DFT results

Crystal  Functional  Remark  Minimum Ta-Ta distance [Å]
Σ5 (210)[001] symmetric tilt grain boundary in bcc Ta  r²SCAN  may include another fault beside the boundary; may depend on the cell's size  2.63